compound, symmetry, system, theory, remark, result
MnFeCo2Pd6, P2_1/m, cell parameters taken from MnFeCo2Ni6, DFT (PBEsol), -, mean NN distance 2.422 angstrom; mean distance between the palladium site and the 12 closest atoms 2.476 angstrom
Pt3Al5, Cmmm, on the lattice of Pt3Cu5, DFT (r2SCAN), -, mean NN distance 2.575 angstrom; mean distance between the aluminum site and the 12 closest atoms 2.643 angstrom
Al2CuInO5, P3m1, cell parameters taken from Sc2CuInO5, r²SCAN+rVV10, -, mean NN distance 2.073 angstrom; mean distance between the aluminum site and the 3 closest atoms 1.954 angstrom
HgAg4, Immm, -, DFT (r2SCAN), doubtful, mean NN distance 2.881 angstrom; cell length a 2.958 angstrom; b lattice parameter 4.146 angstrom; lattice constant c 14.80 angstrom
InSiTe3, -, "sheet, +3% biaxial strain in its plane", hybrid DFT (HSE06), -, mean NN distance 2.588 angstrom; thickness t measured between outermost atomic centres 3.684 angstrom; shortest Te–neighbor distance in the first coordination shell 2.530 angstrom; longest Te–neighbour distance in the first coordination sphere 2.530 angstrom
HfV2N3, P2_1/m, cell parameters taken from HfTi2N3, DFT (PBEsol), -, mean NN distance 2.047 angstrom; mean distance between the vanadium site and the 6 closest atoms 2.143 angstrom
Ru2GeSi, P2_1, "(010)-plane biaxial strain: +2.4%, cell clamped out of plane", DFT (r2SCAN), -, mean NN distance 2.428 angstrom; shortest Ru–neighbor distance in the first coordination shell 2.414 angstrom; longest Ru–neighbour distance in the first coordination sphere 3.010 angstrom
La4NbSe2S, Fmmm, on the lattice of La4SbSe2S, DFT (r2SCAN), -, mean NN distance 3.036 angstrom; mean distance between the niobium site and the 6 closest atoms 3.069 angstrom